Calculated properties

According to HSE03, a free-standing 2D crystal of monoclinic Sc2Bi2Sb2Te9 (space group Cm) (1 layer) has a CBM depth below vacuum of 4.09 eV.
According to GGA-PBEsol, a (100)-oriented orthorhombic LaSeCl surface (space group Pnma) (7.5 Å film) has a CBM depth below vacuum of 4.00 eV.
At the HSE level, the (100) surface of Ca2PtO4 (space group Pbam) (8.6 Å film) shows a CBM depth below vacuum of 3.67 eV.
At the r²SCAN level, the (100) surface of RbCaCl3 (space group I4/mcm) (11.0 Å film) shows a CBM depth below vacuum of 1.76 eV.
According to r²SCAN, the (010) surface of Ag2PbBr4 (space group C2/m) (11.2 Å film) has a CBM depth below vacuum of 3.78 eV.
At the mBEEF level, the (11-20) surface of RbLiTeCl6 (space group P312) (9.9 Å film) shows a CBM depth below vacuum of 4.79 eV.
According to HSE, a (11-20)-oriented trigonal CsLiTeCl6 surface (space group P312) (6.6 Å film) has a CBM depth below vacuum of 4.62 eV.
At the r²SCAN+rVV10 level, a (110)-oriented orthorhombic CaAg2TeSe4 surface (space group Imma) (5.7 Å film) shows a CBM depth below vacuum of 4.28 eV.